According to DFT (PBE), GaAlN₂ (space group P4/mmm) (-3% uniaxial strain along [001]) has a mean transverse strain of 1.039 %.